Simulation summary

With DFT (r2SCAN), we obtain for MoWCoNi2Si4 (space group Cm) a mean distance from W to its 9 nearest neighbours of 2.586 Å and a mean distance from Mo to its 9 nearest neighbours of 2.591 Å.